Calculations on HfZr2NbN4 (P-6m2) with LDA yield a formation energy of -1.99 eV per atom.
With PBEsol, we obtain for ScY2GaN4 (R-3m) a formation energy of -1.43 eV per atom.
Calculations on TiMo2CN2 (P-6m2) with SevenNet-0 (machine-learned potential) yield a formation energy of -0.64 eV per atom.
Calculations on Mg3LuSc2 (P-3m1) with rev-vdW-DF2 (remark: doubtful: the cell isn't fully relaxed) yield a formation energy of -0.01 eV per atom.
Calculations on Mo3Ag (Pm-3n) with PET-OMat-S (machine-learned potential) yield a formation energy of 0.41 eV per atom.
Calculations on WCo2Al (P4/mmm) with r2SCAN yield a formation energy of -0.19 eV per atom.
Calculations on NbTiN2 (P4/nmm) with PET-MAD-S 1.6 (machine-learned potential) yield a formation energy of -1.58 eV per atom.
Calculations on AgCu2Sb (P-6m2) with PET-OMat-S (machine-learned potential) yield a formation energy of 0.17 eV per atom.
With PBEsol, we obtain for Al2PAs (R-3m) a formation energy of -0.30 eV per atom.
With MACE-MPA-0 (machine-learned potential), we obtain for HfTi3N4 (Cmmm) a formation energy of -1.77 eV per atom.
With r2SCAN+D3(BJ), we obtain for Ca4SO3 (Pm-3m) (remark: doubtful: it includes the strain energy of another functional's geometry) a formation energy of -2.82 eV per atom.
With PBE, we obtain for wurtzite SiGe a formation energy of 0.05 eV per atom.